compound	symmetry	case	theory	remark	result
TiC	Fm-3m	Sb in solid solution, rich limits set by the pure elements or spontaneous vacancies, ignoring other compounds	PBEsol on r2SCAN geometries	the same calculation in r2SCAN missed its lab check	Ti-rich equilibrium activation enthalpy of diffusion via V_C, with its most stable site as the zero of energy 2.73 eV; activation energy for C-vacancy-mediated diffusion at equilibrium under C-rich conditions, referenced to the most stable site 4.60 eV
Si(100)-(2×1), with one Cl on each dimer atom	-	etch step (*Si)2(*SiCl)SiCl + HCl(g) → (*Si)2SiCl2 + *SiHCl (HCl breaking the Si-Si dimer bond; doped with As; As in place of a subsurface Si, two bonds from the site), 1.18 nm² cell	rev-vdW-DF2//r2SCAN+rVV10	not checked against measurements; a state is metallic, and so sensitive to the k-mesh	ΔE_ads prior to reaction (< 0 when bound) -0.15 eV